bare W(110), surface W atom (bonded to 10 W, and to Mo of the adsorbate; level with the adsorbate-free surface's top heavy atom) beside reacted Mo(NtBu)2(NMe2)2 (split into C10H24MoN3 (on W) and C2H6N (on W)), coverage 0.67 per nm² by PBEsol ΔSCF on r2SCAN+rVV10 geometries (remark: its lab check passed, but had no case like this; other products may be lower) → core-level W 4f7/2 binding energy (from the Fermi level, calibrated to one measured line) 31.09 eV, core-level W 4f7/2 binding-energy shift (relative to the substrate's own line) -0.31 eV